{"formula": "Tl2ZrI5Cl", "sg": "I4mm", "xc": "r2SCAN+rVV10", "principal component of the electric field gradient at the chlorine site [×10²¹ V/m²]": 3.02, "η_Q(Cl)": 0.00, "absolute value of eQV_zz/h at the chlorine nucleus [MHz]": 5.97, "frequency of the uppermost Cl NQR line [MHz]": 2.99}
{"formula": "rhombohedral LaCu₂Zn", "sg": "R3m", "xc": "r²SCAN", "principal component of the electric field gradient at the lanthanum site [×10²¹ V/m²]": -5.48, "η_Q(La)": 0.00, "absolute value of eQV_zz/h at the lanthanum nucleus [MHz]": 27.3, "frequency of the uppermost La NQR line [MHz]": 5.85, "principal component of the electric field gradient at the zinc site [×10²¹ V/m²]": 4.83, "η_Q(Zn)": 0.00}
{"formula": "SrYNpO6", "sg": "P-31c", "xc": "r²SCAN", "principal component of the electric field gradient at the strontium site [×10²¹ V/m²]": 1.73, "η_Q(Sr)": 0.00, "absolute value of eQV_zz/h at the strontium nucleus [MHz]": 12.8, "frequency of the uppermost Sr NQR line [MHz]": 2.13, "principal component of the electric field gradient at the yttrium site [×10²¹ V/m²]": 8.47, "η_Q(Y)": 0.00}
{"formula": "CdVO3F", "sg": "P21/m", "xc": "r²SCAN", "principal component of the electric field gradient at the cadmium site [×10²¹ V/m²]": 4.92, "η_Q(Cd)": 0.03, "principal component of the electric field gradient at the vanadium site [×10²¹ V/m²]": 4.11, "η_Q(V)": 0.51, "absolute value of eQV_zz/h at the vanadium nucleus [MHz]": 5.17, "frequency of the uppermost V NQR line [MHz]": 1.08}
{"formula": "CaAcAl3O7", "sg": "P21", "xc": "r²SCAN", "principal component of the electric field gradient at the calcium site [×10²¹ V/m²]": -2.94, "η_Q(Ca)": 0.88, "absolute value of eQV_zz/h at the calcium nucleus [MHz]": 2.90, "frequency of the uppermost Ca NQR line [MHz]": 0.570, "principal component of the electric field gradient at the actinium site [×10²¹ V/m²]": -39.8, "η_Q(Ac)": 0.28}
{"formula": "monoclinic Na₂Pa₂HfSe₆", "sg": "C2/m", "xc": "r2SCAN+rVV10", "principal component of the electric field gradient at the sodium site [×10²¹ V/m²]": -0.18, "η_Q(Na)": 0.01, "absolute value of eQV_zz/h at the sodium nucleus [MHz]": 0.460, "frequency of the uppermost Na NQR line [MHz]": 0.230, "principal component of the electric field gradient at the hafnium site [×10²¹ V/m²]": 5.23, "η_Q(Hf)": 0.75}
{"formula": "orthorhombic FrCuZrSe₃", "sg": "Cmcm", "xc": "r2SCAN+rVV10", "principal component of the electric field gradient at the francium site [×10²¹ V/m²]": 19.2, "η_Q(Fr)": 0.85, "principal component of the electric field gradient at the copper site [×10²¹ V/m²]": 1.14, "η_Q(Cu)": 0.32, "absolute value of eQV_zz/h at the copper nucleus [MHz]": 6.06, "frequency of the uppermost Cu NQR line [MHz]": 3.08}
{"formula": "ilmenite-type CoMnO₃", "xc": "r2SCAN+U", "principal component of the electric field gradient at the cobalt site [×10²¹ V/m²]": 10.7, "η_Q(Co)": 0.00, "absolute value of eQV_zz/h at the cobalt nucleus [MHz]": 109, "frequency of the uppermost Co NQR line [MHz]": 23.3, "principal component of the electric field gradient at the manganese site [×10²¹ V/m²]": 0.91, "η_Q(Mn)": 0.00}
{"formula": "LaRhPdSb2", "sg": "P4/nmm", "xc": "r²SCAN", "principal component of the electric field gradient at the palladium site [×10²¹ V/m²]": -1.68, "η_Q(Pd)": 0.00, "absolute value of eQV_zz/h at the palladium nucleus [MHz]": 26.8, "frequency of the uppermost Pd NQR line [MHz]": 8.03}
{"formula": "tetragonal Rb₂TlTaS₄", "sg": "I-4", "xc": "r2SCAN+rVV10", "principal component of the electric field gradient at the sulfur site [×10²¹ V/m²]": -1.30, "η_Q(S)": 0.97, "absolute value of eQV_zz/h at the sulfur nucleus [MHz]": 2.19, "frequency of the uppermost S NQR line [MHz]": 1.26}
{"formula": "orthorhombic BaCu", "sg": "Pnma", "xc": "r²SCAN", "principal component of the electric field gradient at the barium site [×10²¹ V/m²]": -8.87, "η_Q(Ba)": 0.89, "absolute value of eQV_zz/h at the barium nucleus [MHz]": 50.6, "frequency of the uppermost Ba NQR line [MHz]": 28.4, "principal component of the electric field gradient at the copper site [×10²¹ V/m²]": -4.54, "η_Q(Cu)": 0.75}
{"formula": "monoclinic Rh₃Sb₂As₂", "sg": "P2₁/c", "xc": "r²SCAN", "principal component of the electric field gradient at the antimony site [×10²¹ V/m²]": 19.2, "η_Q(Sb)": 0.34, "absolute value of eQV_zz/h at the antimony nucleus [MHz]": 252, "frequency of the uppermost Sb NQR line [MHz]": 74.0, "principal component of the electric field gradient at the arsenic site [×10²¹ V/m²]": 16.4, "η_Q(As)": 0.52}
{"formula": "orthorhombic Zr₄CoCu₃", "sg": "Pmm2", "xc": "r²SCAN", "principal component of the electric field gradient at the cobalt site [×10²¹ V/m²]": 4.74, "η_Q(Co)": 0.27, "absolute value of eQV_zz/h at the cobalt nucleus [MHz]": 48.1, "frequency of the uppermost Co NQR line [MHz]": 10.2}
{"formula": "monoclinic Sr₃BiO₆", "sg": "P2₁/c", "xc": "r²SCAN", "principal component of the electric field gradient at the bismuth site [×10²¹ V/m²]": -13.3, "η_Q(Bi)": 0.65, "absolute value of eQV_zz/h at the bismuth nucleus [MHz]": 136, "frequency of the uppermost Bi NQR line [MHz]": 21.9}
{"formula": "tetragonal Rh₄CuAl₅", "sg": "P4/mmm", "xc": "r²SCAN", "principal component of the electric field gradient at the copper site [×10²¹ V/m²]": -1.35, "η_Q(Cu)": 0.00, "absolute value of eQV_zz/h at the copper nucleus [MHz]": 7.16, "frequency of the uppermost Cu NQR line [MHz]": 3.58}
{"formula": "tetragonal ScZrFe₂", "sg": "P4/mmm", "xc": "r²SCAN", "principal component of the electric field gradient at the scandium site [×10²¹ V/m²]": -0.11, "η_Q(Sc)": 0.00, "absolute value of eQV_zz/h at the scandium nucleus [MHz]": 0.610, "frequency of the uppermost Sc NQR line [MHz]": 0.131, "principal component of the electric field gradient at the zirconium site [×10²¹ V/m²]": 5.93, "η_Q(Zr)": 0.00}
{"formula": "monoclinic Na₂Y₂ZrSe₆", "sg": "C2/m", "xc": "r2SCAN+rVV10", "principal component of the electric field gradient at the zirconium site [×10²¹ V/m²]": -1.64, "η_Q(Zr)": 0.49, "absolute value of eQV_zz/h at the zirconium nucleus [MHz]": 6.96, "frequency of the uppermost Zr NQR line [MHz]": 2.00}
{"formula": "orthorhombic ordered Ba₀.₅Ca₀.₅Ga", "sg": "Pnma", "xc": "r²SCAN", "principal component of the electric field gradient at the barium site [×10²¹ V/m²]": 6.41, "η_Q(Ba)": 0.69, "absolute value of eQV_zz/h at the barium nucleus [MHz]": 36.6, "frequency of the uppermost Ba NQR line [MHz]": 19.7, "principal component of the electric field gradient at the calcium site [×10²¹ V/m²]": 3.25, "η_Q(Ca)": 0.75}
{"formula": "monoclinic YSe₃O₉", "sg": "Cc", "xc": "r²SCAN", "principal component of the electric field gradient at the yttrium site [×10²¹ V/m²]": 4.05, "η_Q(Y)": 0.24}
{"formula": "C31H16BF13N2", "sg": "P1", "xc": "r2SCAN+rVV10", "principal component of the electric field gradient at the boron site [×10²¹ V/m²]": -0.171, "η_Q(B)": 0.82, "absolute value of eQV_zz/h at the boron nucleus [MHz]": 0.168, "frequency of the uppermost B NQR line [MHz]": 0.093}
{"formula": "rhombohedral Y₃MnAu₅", "sg": "R-3", "xc": "r²SCAN", "principal component of the electric field gradient at the yttrium site [×10²¹ V/m²]": -1.43, "η_Q(Y)": 0.79, "principal component of the electric field gradient at the manganese site [×10²¹ V/m²]": -1.34, "η_Q(Mn)": 0.00, "absolute value of eQV_zz/h at the manganese nucleus [MHz]": 10.7, "frequency of the uppermost Mn NQR line [MHz]": 3.21}
{"formula": "trigonal LiGdCu₂P₂", "sg": "P-3m1", "xc": "r²SCAN", "principal component of the electric field gradient at the lithium site [×10²¹ V/m²]": 0.03, "principal component of the electric field gradient at the gadolinium site [×10²¹ V/m²]": 0.39, "η_Q(Gd)": 0.00, "absolute value of eQV_zz/h at the gadolinium nucleus [MHz]": 11.9, "frequency of the uppermost Gd NQR line [MHz]": 5.97, "principal component of the electric field gradient at the copper site [×10²¹ V/m²]": 3.39}
{"formula": "tetragonal Ba₂SrPd₄Sb₃", "sg": "P-4m2", "xc": "r2SCAN+rVV10", "principal component of the electric field gradient at the barium site [×10²¹ V/m²]": -5.40, "η_Q(Ba)": 0.77, "absolute value of eQV_zz/h at the barium nucleus [MHz]": 30.8, "frequency of the uppermost Ba NQR line [MHz]": 16.9, "principal component of the electric field gradient at the strontium site [×10²¹ V/m²]": 11.0, "η_Q(Sr)": 0.00}
{"formula": "trigonal CaSn(OH)₂Br₂", "sg": "P3m1", "xc": "r²SCAN", "principal component of the electric field gradient at the calcium site [×10²¹ V/m²]": 3.55, "η_Q(Ca)": 0.00, "absolute value of eQV_zz/h at the calcium nucleus [MHz]": 3.50, "frequency of the uppermost Ca NQR line [MHz]": 0.751, "principal component of the electric field gradient at the tin site [×10²¹ V/m²]": 4.33, "η_Q(Sn)": 0.00}